First-principles data

According to PBEsol on rescaled r2SCAN geometries, interstitial C paired with W substituting for Mo in molybdenum [#229] (108-site supercell, pair separation 3.94 Å, 1 common host neighbor, C coordinated by 6 Mo) (remark: not checked against measurements) has an E_b (positive if bound) of -0.032 eV.